Calculated properties

DFT-PBEsol run on Ti4CN3 (I4/mmm) (remark: without LO-TO splitting) finished: highest-frequency Γ mode without LO–TO splitting = 653 cm⁻¹
PET-OMat-S+D3(BJ) (machine-learned potential) run on monoclinic BiSb3Se6 (#6) finished: ΔH_f = -0.3 eV atom⁻¹